Simulation summary

With DFT-HSE06, we obtain for interstitial Mn in rock-salt PbSe in Fm-3m (remark: this charge state isn't settled) a shortest Mn–Se separation, defect charge +2 of 2.56 Å. Calculations on interstitial Mn in As2Se3 in C2/m with DD-RSH-CAM (remark: this charge state isn't settled) yield a shortest Mn–Se separation, defect charge +2 of 2.68 Å and a shortest Mn–Se separation, defect charge -1 of 2.51 Å.